GW (G0W0@HSE06) predicts that In2SnSe in #122 has a calculated band gap of 0.12 eV.
DFT-r2SCAN gives MnRh3Zn4 in #123 an unscreened intraband plasma energy of 4.78 eV, a minimum principal-axis bare plasma energy ħω_p,min of 3.67 eV, a lowest plasmon energy of 13.14 eV, a quasi-static Q_LSPR (−ε1/ε2) at 633 nm of 0.10, a total solar absorptance of an opaque surface of 41 % and a luminous transmittance of a 10 nm thick film of 25 %.
DFT-r2SCAN gives Co7Se8 in #152 an elastic shear modulus of 40.6 GPa, a modulus of elasticity of 106 GPa, a Poisson coefficient of 0.30, a ρ_calc of 7.23 g/cm3, a bulk modulus −V(∂P/∂V) of 89.0 GPa and an elastic anisotropy index Aᵁ of 0.07.
DFT-r2SCAN predicts that Ru2WSi in P4/mmm has a calculated band gap of 0.00 eV.
DFT-r2SCAN gives PbAl2Sb2O7 in #155 an EFG Vzz (Pb) of -5.89 ×10²¹ V/m², a ηQ(Pb) of 0.00, an EFG Vzz (Al) of -0.48 ×10²¹ V/m², a ηQ(Al) of 0.00, an Al quadrupolar coupling magnitude of 1.70 MHz and a highest Al NQR frequency of 0.511 MHz.
DFT-r2SCAN predicts that Cr2PdPt5 in #55 has a volume of 14.9 Å^3/atom.
DFT-r2SCAN gives the 237Np Mössbauer spectrum of AuCu3-type NpGa3 an isomer shift at Np nuclei (NpAl2 standard) of 6 mm/s.
r²SCAN shifted to the HSE06 gap predicts that K2PuO4 in #139 has a calculated blueshift of the absorption onset from the bandgap of 1.38 eV, a direct-transition absorption onset at α = 10 × 10⁴ cm⁻¹ of 3.94 eV, an α at 589 nm (direct transitions only) of 0.00 per μm and a maximum theoretical PV efficiency for a 0.5-micrometer-thick absorber (direct absorption only) of 0.3 %.